Calculated properties

Al-O bond-breaking step in wet etching of Al2O3 (modeled by the AlF2(H2O)-OAl(OH)2(H2O) cluster) by liquid water, 3 further explicit waters, in pure water, hydrolysis / PBE0-D3(BJ)/SMD//B3LYP-D4 (remark: this method missed its lab check; includes the metal's uptake of water; the metal may hold too few waters; forms with a further bridge, which can be much lower, were left out) / Gibbs energy of the product complex relative to the separated reactants (25 °C) -21.7 kJ/mol
hydrolysis of the Si–N bond in the silicon nitride cluster model Si(OH)3-NHSiH3 by water in aqueous solution, 4 further explicit waters, in pure water, associative path / LC-ωPBE-D3(BJ)/SMD//B3LYP-D4 (remark: this method missed its lab check) / Gibbs energy of the product complex relative to the separated reactants (25 °C) -12.8 kJ/mol
HF-induced splitting of SiF3-OSiH3 (SiO2 model cluster) at its Si–O bond under aqueous conditions, 4 further explicit waters, etchant at 1 mol/L, associative path / DLPNO-CCSD(T)/CBS//B3LYP-D4 plus ωB97M-V/SMD solvation (remark: this method missed its lab check) / Gibbs energy of the product complex relative to the separated reactants (25 °C) 5.0 kJ/mol
reaction Si(OH)3-SiH2SiH3 + F⁻ (Si-Si cleavage, aqueous, Si cluster model), 3 further explicit waters, etchant at 1 mol/L, associative path / DLPNO-CCSD(T)/CBS//B3LYP-D4 plus ωB97M-V/SMD solvation (remark: this method missed its lab check) / Gibbs energy of the product complex relative to the separated reactants (25 °C) -80.1 kJ/mol
breaking of the Sn-O bond in a cluster model of SnO2, SnF3-OSn(OH)3, on reaction with HF2⁻ in the aqueous phase, 3 further explicit waters, etchant at 1 mol/L, a path on which the metal first binds the new group / LC-ωPBE-D3(BJ)/SMD//B3LYP-D4 (remark: this method missed its lab check; includes the metal's uptake of water; the metal may hold too few waters; forms with a further bridge, which can be much lower, were left out) / Gibbs energy of the product complex relative to the separated reactants (25 °C) -196.2 kJ/mol
HF-induced splitting of In(OH)2(H2O)-PH2 (InP model cluster) at its In–P bond under aqueous conditions, 2 further explicit waters, etchant at 1 mol/L, a path on which the metal first binds the new group / r²SCAN-D4/SMD//B3LYP-D4 (remark: this method missed its lab check; includes the metal's uptake of water; the metal may hold too few waters) / Gibbs energy of the product complex relative to the separated reactants (25 °C) 2.0 kJ/mol
aqueous cleavage of the Ge-Ge bond of Ge(OH)2-Ge on an edge of a ten-atom cage cut from germanium and capped with H, as on a (100) face (a cluster model of germanium) by F⁻, 3 further explicit waters, etchant at 1 mol/L, associative path / LC-ωPBE-D3(BJ)/SMD//B3LYP-D4 (remark: this method missed its lab check) / Gibbs energy of the product complex relative to the separated reactants (25 °C) 68.0 kJ/mol
the aqueous cleavage of the Si-Si bond of SiH(SiH3)2-SiH3 (a cluster model of silicon) by F⁻, 4 further explicit waters, etchant at 1 mol/L, associative path / r²SCAN-D4/SMD//B3LYP-D4 (remark: this method missed its lab check) / Gibbs energy of the product complex relative to the separated reactants (25 °C) -5.8 kJ/mol
aqueous SiF3-CH2CH2SiH3 + HF2⁻ reaction (Si-C bond broken, SiC or SiCO cluster model), 3 further explicit waters, etchant at 1 mol/L, associative path / ωB97M-V/C-PCM//B3LYP-D4 (remark: this method missed its lab check) / Gibbs energy of the product complex relative to the separated reactants (25 °C) -101.7 kJ/mol
aqueous-phase reaction of OH⁻ with GeH2(GeH3)-GeH3 (Ge cluster model) that breaks the Ge-Ge bond, no further explicit waters, etchant at 1 mol/L, associative path / ωB97M-V/SMD//B3LYP-D4 (remark: this method missed its lab check; with so few waters the separated reactants lie too high, so the etchant seems too reactive) / Gibbs energy of the product complex relative to the separated reactants (25 °C) 29.2 kJ/mol
In-P bond oxidation in an aqueous medium with H2O2 as the oxidizing agent (InP represented by an In(OH)2(H2O)-PH2 cluster), no further explicit waters, etchant at 1 mol/L, multistep oxidation / PBE0-D3(BJ)/SMD//B3LYP-D4 (remark: this method missed its lab check; includes the metal's uptake of water; the metal may hold too few waters) / Gibbs energy of the product complex relative to the separated reactants (25 °C) -297.2 kJ/mol
Y–O bond cleavage by HCl in the yttrium silicate cluster model Y(OH)2(H2O)-OSi(OH)3 in aqueous solution, 3 further explicit waters, etchant at 1 mol/L, its parts already together, a path on which the metal first binds the new group / PBE0-D3(BJ)/SMD//B3LYP-D4 (remark: this method missed its lab check; includes the metal's uptake of water; the metal may hold too few waters; forms with a further bridge, which can be much lower, were left out) / Gibbs energy of the product complex relative to the separated reactants (25 °C) -79.9 kJ/mol
Hf–O bond cleavage by H3PO4 in the hafnium silicate cluster model Hf(OSiH3)2(OH)-OSiH3 in aqueous solution, 3 further explicit waters, etchant at 1 mol/L, a path on which the metal first binds the new group / LC-ωPBE-D3(BJ)/SMD//B3LYP-D4 (remark: this method missed its lab check; includes the metal's uptake of water; the metal may hold too few waters; forms with a further bridge, which can be much lower, were left out) / Gibbs energy of the product complex relative to the separated reactants (25 °C) -61.5 kJ/mol
the aqueous cleavage of the Al-P bond of AlCl2(H2O)-PH2 (a cluster model of AlP) by HCl, 3 further explicit waters, etchant at 1 mol/L, its parts already together, a path on which the metal first binds the new group / r²SCAN-D4/SMD//B3LYP-D4 (remark: this method missed its lab check; includes the metal's uptake of water; the metal may hold too few waters) / Gibbs energy of the product complex relative to the separated reactants (25 °C) -87.6 kJ/mol
OH⁻ attack on the Si-Si bond of SiH2(NH2)-SiH3 in water (cluster model of silicon-rich silicon nitride), 3 further explicit waters, etchant at 1 mol/L, associative path / PBE0-D3(BJ)/SMD//B3LYP-D4 (remark: this method missed its lab check) / Gibbs energy of the product complex relative to the separated reactants (25 °C) -78.7 kJ/mol
aqueous cleavage of the Al-O bond of Al(OH)2(H2O)-OSi(OH)3 (a cluster model of a silicate of Al) by acetic acid, 3 further explicit waters, etchant at 1 mol/L, a path on which the metal first binds the new group / r²SCAN-D4/SMD//B3LYP-D4 (remark: this method missed its lab check; includes the metal's uptake of water; the metal may hold too few waters; forms with a further bridge, which can be much lower, were left out) / Gibbs energy of the product complex relative to the separated reactants (25 °C) -17.4 kJ/mol
wet-etch step in which aqueous F⁻ together with NH4⁺ breaks the Ge-Si bond of GeH(OH)2-SiH3 (cluster model for SiGe), 3 further explicit waters, etchant at 1 mol/L, its parts already together, associative path / PBE0-D3(BJ)/SMD//B3LYP-D4 (remark: this method missed its lab check) / Gibbs energy of the product complex relative to the separated reactants (25 °C) 29.7 kJ/mol
hydrolytic Si–N scission by the acid H3O⁺(aq) in a SiF3-N(SiH3)2 cluster representing silicon nitride, 1 further explicit water, etchant at 1 mol/L, associative path / LC-ωPBE-D3(BJ)/SMD//B3LYP-D4 (remark: this method missed its lab check; with so few waters the separated reactants lie too high, so the etchant seems too reactive) / Gibbs energy of the product complex relative to the separated reactants (25 °C) -8.2 kJ/mol
reaction of Si(NHSiH3)2(OH)-NHSiH3 (cluster model of silicon nitride) with HO2⁻ in water that cleaves the Si-N bond of the cluster while leaving the O-O bond of HO2⁻ intact, 3 further explicit waters, etchant at 1 mol/L, associative path / ωB97M-V/SMD//B3LYP-D4 (remark: this method missed its lab check) / Gibbs energy of the product complex relative to the separated reactants (25 °C) -15.0 kJ/mol
aqueous-phase Si–N bond breaking by HF in silicon nitride modeled by the Si(NH2)2(OH)-NHSiH3 cluster, 1 further explicit water, etchant at 1 mol/L, associative path / ωB97M-V/SMD//B3LYP-D4 (remark: this method missed its lab check) / Gibbs energy of the product complex relative to the separated reactants (25 °C) -78.2 kJ/mol
aqueous cleavage of the Ga-O bond of Ga(OH)2(H2O)-OZn(OH)(H2O)2 (a cluster model of an oxide of In, Ga, Zn or Sn, such as IGZO or ITO) by HF with H3O⁺, 3 further explicit waters, etchant at 1 mol/L, its parts already together, a path on which the metal first binds the new group / r²SCAN-D4/SMD//B3LYP-D4 (remark: this method missed its lab check; a structure keeps a stray imaginary mode; includes the metal's uptake of water; the metal may hold too few waters; forms with a further bridge, which can be much lower, were left out) / Gibbs energy of the product complex relative to the separated reactants (25 °C) -90.7 kJ/mol
the aqueous cleavage of the Si-O bond of SiF3-OSi(OH)3 (a cluster model of SiO2) by acetic acid, 3 further explicit waters, etchant at 1 mol/L, associative path / LC-ωPBE-D3(BJ)/SMD//B3LYP-D4 (remark: this method missed its lab check) / Gibbs energy of the product complex relative to the separated reactants (25 °C) 30.7 kJ/mol
HF-induced splitting of TaO(OH)2-OTaO(OH)2 (Ta2O5 model cluster) at its Ta–O bond with H3O⁺ as co-reactant under aqueous conditions, 3 further explicit waters, etchant at 1 mol/L, its parts already together, a path on which the metal first binds the new group / ωB97M-V/SMD//B3LYP-D4 (remark: this method missed its lab check; includes the metal's uptake of water; the metal may hold too few waters; forms with a further bridge, which can be much lower, were left out) / Gibbs energy of the product complex relative to the separated reactants (25 °C) -128.5 kJ/mol
NH3-promoted aqueous hydrolysis of the Si-Si bond of SiF3-SiH3 (Si cluster model), 3 further explicit waters, etchant at 1 mol/L, associative path / ωB97M-V/SMD//B3LYP-D4 (remark: this method missed its lab check) / Gibbs energy of the product complex relative to the separated reactants (25 °C) -149.1 kJ/mol
reaction of H3O⁺(aq) with the GeO2 model cluster Ge(OH)3-OGe(OH)3 that hydrolyzes the Ge–O bond, 1 further explicit water, etchant at 1 mol/L, associative path / r²SCAN-D4/SMD//B3LYP-D4 (remark: this method missed its lab check; with so few waters the separated reactants lie too high, so the etchant seems too reactive) / Gibbs energy of the product complex relative to the separated reactants (25 °C) 26.0 kJ/mol
aqueous Si-Ge scission with F⁻ as the etching species (Si(OH)3-Ge(SiH3)3 cluster for SiGe), 3 further explicit waters, etchant at 1 mol/L, associative path / LC-ωPBE-D3(BJ)/SMD//B3LYP-D4 (remark: this method missed its lab check) / Gibbs energy of the product complex relative to the separated reactants (25 °C) -40.1 kJ/mol
splitting of the silicon model compound Si(OH)3-SiH2SiH3 at the Si-Si bond by HF in water, 3 further explicit waters, etchant at 1 mol/L, associative path / PBE0-D3(BJ)/SMD//B3LYP-D4 (remark: this method missed its lab check) / Gibbs energy of the product complex relative to the separated reactants (25 °C) -87.9 kJ/mol
Ti-O bond-breaking step in the wet etch of TiF3-OSi(OH)3 (cluster model of Ti silicate) by aqueous HF with H3O⁺, 3 further explicit waters, etchant at 1 mol/L, its parts already together, a path on which the metal first binds the new group / PBE0-D3(BJ)/SMD//B3LYP-D4 (remark: this method missed its lab check; includes the metal's uptake of water; the metal may hold too few waters; forms with a further bridge, which can be much lower, were left out) / Gibbs energy of the product complex relative to the separated reactants (25 °C) -21.8 kJ/mol
aqueous reaction Zr(OSiH3)2(OH)-OSiH3 + F⁻ (Zr–O cleavage, Zr silicate cluster model), 3 further explicit waters, etchant at 1 mol/L, a path on which the metal first binds the new group / r²SCAN-D4/SMD//B3LYP-D4 (remark: this method missed its lab check; includes the metal's uptake of water; the metal may hold too few waters; forms with a further bridge, which can be much lower, were left out) / Gibbs energy of the product complex relative to the separated reactants (25 °C) -32.5 kJ/mol
aqueous cleavage of the Si-O bond of Si(OH)3-OAs(OH)2 (a cluster model of arsenic-doped oxide) by two HF, 3 further explicit waters, etchant at 1 mol/L, its parts already together, associative path / ωB97M-V/C-PCM//B3LYP-D4 (remark: this method missed its lab check) / Gibbs energy of the product complex relative to the separated reactants (25 °C) 6.4 kJ/mol
breaking of the Si-Ge bond in a cluster model of SiGe, SiH(GeH3)(OH)-GeH3, on reaction with NH2O⁻ in the aqueous phase, 3 further explicit waters, etchant at 1 mol/L, associative path / ωB97M-V/SMD//B3LYP-D4 (remark: this method missed its lab check) / Gibbs energy of the product complex relative to the separated reactants (25 °C) -93.7 kJ/mol
breaking of the Al-N bond in a cluster model of AlN, AlF2(H2O)-NHAl(OH)2(H2O), on reaction with HF2⁻ in the aqueous phase, 3 further explicit waters, etchant at 1 mol/L, a path on which the metal first binds the new group / LC-ωPBE-D3(BJ)/SMD//B3LYP-D4 (remark: this method missed its lab check; includes the metal's uptake of water; the metal may hold too few waters; forms with a further bridge, which can be much lower, were left out) / Gibbs energy of the product complex relative to the separated reactants (25 °C) -88.1 kJ/mol